r²SCAN+rVV10 gives lanthanum-doped HfO2 in the polar Pca2_1 phase, La on 6.25% of cation sites with compensating V_O on 1.56% of O sites (ε = -1% (biaxial), (001) film, Hf30La2O63 SQS supercell, uniform P reversal, oxygen moving across the cation planes via a Pbcm structure) (remark: not checked against measurements) a switching barrier of 151.5 meV per formula unit, an energy of the reversed state relative to the start, with the dopants left in place of 5.5 meV per formula unit and a spontaneous polarization (half the charge switched along c) of 65.7 μC/cm².